Simulation summary

PbHgCdF6 (P-31c) was studied in r2SCAN with spin–orbit coupling, where its valence spin splitting equals 0.00 meV, its valence spin splitting coefficient α equals 0.00 eV Å, its conduction spin splitting equals 0.00 meV and its conduction spin splitting coefficient α equals 0.00 eV Å. Within r2SCAN with spin–orbit coupling, Ra3Mo2O6N2 (R-3m, rhombohedral) is found to have a valence spin splitting of 0.00 meV, a valence spin splitting coefficient α of 0.00 eV Å, a conduction spin splitting of 0.00 meV and a conduction spin splitting coefficient α of 0.00 eV Å. RbAsH2 (Pmmn, orthorhombic) was studied in r2SCAN with spin–orbit coupling, where its valence spin splitting equals 0.00 meV, its valence spin splitting coefficient α equals 0.00 eV Å, its conduction spin splitting equals 0.00 meV and its conduction spin splitting coefficient α equals 0.00 eV Å. Within r2SCAN with spin–orbit coupling, K3NaCe3S8 (R-3m, rhombohedral) is found to have a valence spin splitting of 0.00 meV, a valence spin splitting coefficient α of 0.00 eV Å, a conduction spin splitting of 0.00 meV and a conduction spin splitting coefficient α of 0.00 eV Å. NaLa(SO4)2 (P-1) was studied in r2SCAN with spin–orbit coupling, where its valence spin splitting equals 0.00 meV, its valence spin splitting coefficient α equals 0.00 eV Å, its conduction spin splitting equals 0.00 meV and its conduction spin splitting coefficient α equals 0.00 eV Å. Within r2SCAN with spin–orbit coupling, SrCdOS (P63mc, hexagonal) is found to have a valence spin splitting of 0.00 meV and a conduction spin splitting of 0.00 meV. Within r2SCAN with spin–orbit coupling, C13H20ClN3O2 (P-1, triclinic) is found to have a valence spin splitting of 0.00 meV, a valence spin splitting coefficient α of 0.00 eV Å, a conduction spin splitting of 0.00 meV and a conduction spin splitting coefficient α of 0.00 eV Å. CsScGeCl6 (P312, trigonal) was studied in r2SCAN with spin–orbit coupling, where its valence spin splitting equals 19 meV and its conduction spin splitting equals 8 meV.